Calculated properties

compound	symmetry	system	functional	remark	specific surface energy [J/m2]
ordered Si₁.₅Ge₀.₅C	Imm2	(100) slab, d_slab = 8.0 Å	MACE-MPA-0 (machine-learned potential)	-	1.3
AgAl	P2/m	(100) surface, 8.6 Å film	PBEsol+D3(BJ)	doubtful: it includes the strain energy of another functional's geometry	1.6
ordered TaW₀.₅Mo₀.₅Si₄	Cmm2	(010) slab, d_slab = 4.0 Å	PBE	-	2.1
Cu₂Ge₂La	I4/mmm	(100) slab, d_slab = 4.2 Å	rev-vdW-DF2	doubtful: it includes the strain energy of another functional's geometry	1.4
Ru	Fm3̄m	(111) slab, d_slab = 8.7 Å	RPBE	doubtful: it includes the strain energy of another functional's geometry	2.3
AlAs₂Ga₂Sb	P3m1	(112̄0) slab, d_slab = 8.3 Å	SevenNet-0 (machine-learned potential)	-	0.4
TiNb2Al9	C2/m	(100) surface, 13.6 Å film	LDA	-	1.9
MnFe5	P2/m	(100) surface, 9.6 Å film	MEAM (force field)	-	2.3